Computed values

compound & symmetry & case & theory & remark & result \\
\hline
orthorhombic Pt2Pd3La & Cmmm & - & DFT (r2SCAN) & - & total magnetic moment per atom 0.00 μ_B/atom \\
WNiP & P-62m & (11-21) surface & DFT (r2SCAN) & on the NiP side of (11−21), next to W & activation barrier E_a for H2S(ads) dissociation calculated with the r2SCAN functional 0.27 eV; TS energy for H2S bond scission calculated with the r2SCAN meta-GGA -0.963 eV \\
russellite WBi2O6 & - & - & r2SCAN+rVV10 & - & hole self-trapping energy 0.35 eV; self-trapped hole (STH) level above E_v 1.01 eV \\
cubic AsTe & Fm-3m & - & r2SCANh & - & atomic volume 25.4 Å^3/atom \\
(100)-oriented tetragonal In3NbTi4 surface & P4/mmm & - & DFT (r2SCAN) & - & specific surface energy 1.64 J m⁻² \\
(105)-oriented tetragonal Ni3Fe2 surface & I4/mmm & slab: large & RPBE & - & H adsorption energy (RPBE) -0.475 eV \\
monoclinic GeNb2O6 & C2/c & - & DFT (r2SCAN) & - & ΔH_f -2.54 eV/atom \\
NiGaAlO4 & Imma & - & DFT (r2SCAN) & - & atomic volume 9.6 Å^3/atom \\
Cu2ZnS3 & P63/mmc & no spin & DFT (r2SCAN) & - & ΔH_f -0.33 eV/atom \\
monoclinic Au8CaNa3Cs4 & Pm & - & DFT (r2SCAN) & - & modulus of rigidity 10 GPa; Young modulus 26 GPa \\
Sr2BiH & P4/nmm & - & r2SCAN+rVV10 & - & density 4.64 g/cm3; energy relative to the most stable decomposition products 247 meV atom⁻¹; energy of cohesion 2.94 eV/atom; electronic density of states at the Fermi level N(E_F) 0.40 per eV per atom \\
tetragonal Mn2CaF6 & P42/mnm & - & r2SCAN+U & - & ΔH_f -3.36 eV/atom \\